Computed values

Formula & Symmetry & Theory & Remark & Energy relative to the P2/c structure [meV/atom] \\
\hline
tetragonal scandium niobate & I4₁/a & mBEEF & doubtful: it includes the strain energy of another functional's geometry & 26.62 \\